Li3VOF5 (P1); DFT-HSE06; calculated gap between the highest occupied and lowest unoccupied levels 4.392 eV; highest spin magnetic moment among all atomic sites 0.798 Bohr magnetons
LaPdNiSb2 (P4/nmm), (100) surface, 9.1 Å film; DFT-r2SCAN; surface energy γ 0.86 J m-2
Hg2MgTe3 (Cc, no. 9); MS-B86bl (remark: doubtful: it includes the strain energy of another functional's geometry); ΔEf -0.44 eV per atom
ordered Fe3Ge0.5Si0.5 (P4/mmm, no. 123); DFT-PBEsol; lattice constant a 3.560 Å; cell length c 7.097 Å